Formula & System & Functional & Remark & Quadrupole coupling C_Q of ⁷¹Ga [MHz] & Field-gradient asymmetry η \\
\hline
amorphous gallium-zinc oxide (5:1 Ga:Zn) & Ga atom (neighbours O at 1.82, 1.84 and 1.95 Å; H at 1.55 Å; nearest metal Ga at 3.12 Å; 1.55 Å from the defect) at an O vacancy holding one H (charge +1; as H on metal; the missing O was bonded to 3 Ga; nearest metals Ga at 1.8 Å, Ga at 2.1 Å, Ga at 2.9 Å, Ga at 3.1 Å and Ga at 3.7 Å) & LAK on r2SCAN geometries & such values missed their lab check; a learned potential made the glass; includes a lasting rearrangement of the glass & -31.4 & 0.80 \\